DFT results

r2SCAN meta-GGA predicts that Ca$_3$Ge$_2$P$_4$ (space group P2$_1$/c, No. 14) has an elastic constant C$_{11}$ of 105 GPa, an elastic constant C$_{12}$ of 28.1 GPa, an elastic constant C$_{13}$ of 36.2 GPa, an elastic constant C$_{22}$ of 106 GPa, an elastic constant C$_{23}$ of 35.9 GPa and an elastic constant C$_{33}$ of 112 GPa.